Calculated properties

Q: What does r2SCAN with HSE06 band edges give for Er replacing Si (Er_Si) in zinc-blende GeSi (under the most favorable growth conditions for the defect)?
A: The formation energy (charge +1, Fermi level at VBM) is 3.48 eV.

Task: estimate the r2SCAN with HSE06 band edges result for a Na-on-Ba antisite (Na_Ba) in NaBa3TaO6 [No. 167] (under the most favorable growth conditions for the defect).
Answer: formation energy (charge 0, Fermi level at VBM) 1.49 eV

Task: estimate the r2SCAN with HSE06 band edges result for Mo on V's site in BiVO4 [Pbcn] (in the growth that favours it most) (remark: further charges may be stable).
Answer: formation energy (charge +1, Fermi level at VBM) -2.58 eV

Task: estimate the r2SCAN with HSE06 band edges result for F replacing O (F_O) in baddeleyite-type titanium(IV) oxide [No. 14] (lattice site 4e (0.44, 0.18, 0.65), growth environment where the defect forms most readily) (remark: further charges may be stable).
Answer: formation energy (charge +1, Fermi level at VBM) -2.76 eV and formation energy (charge 0, Fermi level at VBM) 0.68 eV